{"compound": "clean TiSi2(001) with the C54 structure", "system": "H2O adsorbed on a full inhibitor layer of butylphosphonic acid (bound by BuPO3H2 → PC4H10O3* + H*; 3.8 per nm²), at a gas pressure of 10 Pa, in a 1.57 nm² simulation cell", "method": "transition-state theory on r2SCAN+rVV10", "remark": "this method missed its lab check on layers' densities and losses; includes a rearrangement of the surface; the slab has a lower form", "log10 of the equilibrium fractional coverage by the intact molecule at 250 °C, ignoring reactions": -4.2}